Simulation summary

crystal, space group, case, theory, remark, hole effective mass mh* harmonically averaged over directions [mₑ], measured
selenium, #20, "-3% [010] uniaxial strain, lateral dimensions fixed", DFT-LDA, -, 0.691, "unstrained Se (trigonal, P3121): hole mass 1.4 m_e (density-of-states)"
XeC2O4F2, #12, under 3 GPa pressure, rVV10, doubtful, 3.023, -
C6H10F6N2Si, #13, under 4 GPa pressure, rVV10, -, 4.004, -
Cd6TiO8, #225, under 4 GPa pressure, r²SCAN, -, 0.857, -